At the MACE-MPA-0 (machine-learned potential) level, La2PtSe (space group R-3m, No. 166) shows a c44 of 27.96 GPa, a polycrystalline Poisson's ratio ν (Hill average) of 0.328, a longitudinal sound velocity vl (polycrystalline) of 3.407 km/s, a polycrystalline transverse sound velocity of 1.725 km/s and a Debye temperature ΘD from the average sound velocity of 187.7 K.
According to PET-OMat-S (machine-learned potential), YTiRu2 (space group P4/mmm, No. 123) has a c44 of 44.08 GPa, a polycrystalline Poisson's ratio ν (Hill average) of 0.329, a longitudinal sound velocity vl (polycrystalline) of 5.156 km/s, a polycrystalline transverse sound velocity of 2.604 km/s and a Debye temperature ΘD from the average sound velocity of 337.7 K.
At the PBEsol level, Rb (space group Im-3m) shows a c44 of 2.04 GPa and a polycrystalline Poisson's ratio ν (Hill average) of 0.357. In the lab, it shows a C44 of 1.7 GPa (bcc, 298 K) and a Poisson's ratio of 0.29 (bcc).
At the PET-MAD-S 1.6 (machine-learned potential) level, InGa5AlP7 (space group R3m) shows a c44 of 39.19 GPa, a polycrystalline Poisson's ratio ν (Hill average) of 0.253, a hardness (Vickers, empirical estimate) of 6.775 GPa, a longitudinal sound velocity vl (polycrystalline) of 5.834 km/s, a polycrystalline transverse sound velocity of 3.353 km/s and a Debye temperature ΘD from the average sound velocity of 401.8 K.
According to PET-MAD-S 1.6 (machine-learned potential), SrAg2Zn2 (space group I4/mmm, No. 139) has a c44 of 21.80 GPa, a polycrystalline Poisson's ratio ν (Hill average) of 0.360, a longitudinal sound velocity vl (polycrystalline) of 3.324 km/s, a polycrystalline transverse sound velocity of 1.556 km/s and a Debye temperature ΘD from the average sound velocity of 187.3 K.
At the PET-OMat-S+D3(BJ) (machine-learned potential) level, SrZnGeS4 (space group I-4) shows a c44 of 20.65 GPa, a polycrystalline Poisson's ratio ν (Hill average) of 0.266, a longitudinal sound velocity vl (polycrystalline) of 4.224 km/s, a polycrystalline transverse sound velocity of 2.385 km/s and a Debye temperature ΘD from the average sound velocity of 276.9 K.
At the HSE06 level, Bi2AsS (space group R-3m, No. 166) shows a c44 of 29.17 GPa.
At the PET-OMat-S (machine-learned potential) level, MgPdGa (space group P-6m2, No. 187) shows a c44 of 31.97 GPa, a polycrystalline Poisson's ratio ν (Hill average) of 0.299, a longitudinal sound velocity vl (polycrystalline) of 4.645 km/s, a polycrystalline transverse sound velocity of 2.485 km/s and a Debye temperature ΘD from the average sound velocity of 322.6 K.
At the EAM (force field) level, Cu8Ag (space group I4/mmm) shows a c44 of 49.46 GPa, a polycrystalline Poisson's ratio ν (Hill average) of 0.405, a longitudinal sound velocity vl (polycrystalline) of 4.014 km/s, a polycrystalline transverse sound velocity of 1.605 km/s and a Debye temperature ΘD from the average sound velocity of 232.9 K.
According to PET-OMat-S (machine-learned potential), TiTaWAl (space group P4mm, No. 99) has a c44 of 90.31 GPa, a polycrystalline Poisson's ratio ν (Hill average) of 0.291, a longitudinal sound velocity vl (polycrystalline) of 4.994 km/s, a polycrystalline transverse sound velocity of 2.711 km/s and a Debye temperature ΘD from the average sound velocity of 352.8 K.
At the SevenNet-l3i5 (machine-learned potential) level, PbB2ZrO6 (space group R-3, No. 148) shows a c44 of 34.15 GPa, a polycrystalline Poisson's ratio ν (Hill average) of 0.319, a longitudinal sound velocity vl (polycrystalline) of 5.418 km/s, a polycrystalline transverse sound velocity of 2.795 km/s and a Debye temperature ΘD from the average sound velocity of 398.3 K.
At the SevenNet-l3i5 (machine-learned potential) level, CoAl2Si (space group P63/mmc) (remark: doubtful: the cell is unstable against strain in DFT) shows a c44 of 41.16 GPa, a polycrystalline Poisson's ratio ν (Hill average) of 0.330, a longitudinal sound velocity vl (polycrystalline) of 6.995 km/s, a polycrystalline transverse sound velocity of 3.527 km/s and a Debye temperature ΘD from the average sound velocity of 496.4 K.
At the MACE-MPA-0 (machine-learned potential) level, NbCoAg (space group P63/mmc) shows a c44 of 14.74 GPa, a polycrystalline Poisson's ratio ν (Hill average) of 0.431, a longitudinal sound velocity vl (polycrystalline) of 4.659 km/s, a polycrystalline transverse sound velocity of 1.623 km/s and a Debye temperature ΘD from the average sound velocity of 221.4 K.
According to PET-OMat-S (machine-learned potential), Sr2BiCl (space group R-3m) has a c44 of 9.87 GPa, a polycrystalline Poisson's ratio ν (Hill average) of 0.332, a longitudinal sound velocity vl (polycrystalline) of 2.545 km/s, a polycrystalline transverse sound velocity of 1.276 km/s and a Debye temperature ΘD from the average sound velocity of 128.3 K.
At the PET-OMat-S (machine-learned potential) level, Al3As2Sb (space group P3m1, No. 156) shows a c44 of 30.43 GPa, a polycrystalline Poisson's ratio ν (Hill average) of 0.256, a hardness (Vickers, empirical estimate) of 5.184 GPa, a longitudinal sound velocity vl (polycrystalline) of 5.248 km/s, a polycrystalline transverse sound velocity of 3.007 km/s and a Debye temperature ΘD from the average sound velocity of 337.0 K.
According to PBEsol, TaNb2N3 (space group R32, No. 155) has a c44 of 241.6 GPa, a polycrystalline Poisson's ratio ν (Hill average) of 0.221, a longitudinal sound velocity vl (polycrystalline) of 7.900 km/s, a polycrystalline transverse sound velocity of 4.727 km/s and a Debye temperature ΘD from the average sound velocity of 707.8 K.
According to PET-OMAD-S (machine-learned potential), Ta3VW4 (space group P4/mmm, No. 123) has a c44 of 55.34 GPa, a polycrystalline Poisson's ratio ν (Hill average) of 0.379, a longitudinal sound velocity vl (polycrystalline) of 4.283 km/s, a polycrystalline transverse sound velocity of 1.892 km/s and a Debye temperature ΘD from the average sound velocity of 252.5 K.
At the r²SCAN level, LaNiSb (space group F-43m, No. 216) shows a c44 of 21.31 GPa, a polycrystalline Poisson's ratio ν (Hill average) of 0.307, a longitudinal sound velocity vl (polycrystalline) of 4.250 km/s, a polycrystalline transverse sound velocity of 2.241 km/s and a Debye temperature ΘD from the average sound velocity of 258.8 K.
At the PBEsol level, InGa4NAs4 (space group R3m) shows a c44 of 35.39 GPa, a polycrystalline Poisson's ratio ν (Hill average) of 0.270, a hardness (Vickers, empirical estimate) of 6.242 GPa, a longitudinal sound velocity vl (polycrystalline) of 4.856 km/s, a polycrystalline transverse sound velocity of 2.725 km/s and a Debye temperature ΘD from the average sound velocity of 326.7 K.
At the MACE-MPA-0 (machine-learned potential) level, Y2LuAlO (space group P4/mmm, No. 123) shows a c44 of 60.32 GPa, a polycrystalline Poisson's ratio ν (Hill average) of 0.223, a longitudinal sound velocity vl (polycrystalline) of 4.889 km/s, a polycrystalline transverse sound velocity of 2.919 km/s and a Debye temperature ΘD from the average sound velocity of 348.1 K.
According to PBEsol, Ni3InSn2 (space group P6/mmm, No. 191) has a c44 of 57.10 GPa, a direction-averaged Drude plasma frequency of 4.439 eV, a bare in-plane plasma frequency ωp,ab of 3.062 eV, an ωp ∥ c of 6.354 eV, a directionally averaged resistivity–mean free path product of 16.79 10⁻¹⁶ Ω m² and an in-plane ρ0 × λ (⊥ c) of 26.43 10⁻¹⁶ Ω m².
At the PBEsol level, NiPtAl2 (space group Fm-3m, No. 225) shows a c44 of 101.9 GPa, a direction-averaged Drude plasma frequency of 7.287 eV, a directionally averaged resistivity–mean free path product of 7.892 10⁻¹⁶ Ω m² and a polycrystalline Poisson's ratio ν (Hill average) of 0.382.
At the LDA level, RbCO3 (space group R-3c) shows a c44 of 9.40 GPa, a polycrystalline Poisson's ratio ν (Hill average) of 0.364, a longitudinal sound velocity vl (polycrystalline) of 2.994 km/s, a polycrystalline transverse sound velocity of 1.385 km/s and a Debye temperature ΘD from the average sound velocity of 176.3 K.
According to PBEsol, silver indium telluride (AgInTe2) (space group I-42m, No. 121) has a c44 of 0.81 GPa, a max. Γ phonon freq. (computed cell) of 211.1 1/cm and a polycrystalline Poisson's ratio ν (Hill average) of 0.354.